Calculated properties

Zr3Ti4N7 (C2/m) by WC -> mean density of states in a window of roughly ±0.4 eV centred on EF 0.403 states/eV per atom
CoPdSi (P6̄2m, hexagonal), FM spin arrangement by DFT (LDA) -> mean density of states in a window of roughly ±0.4 eV centred on EF 0.828 states/eV per atom, maximum local spin moment 0.000 μ_B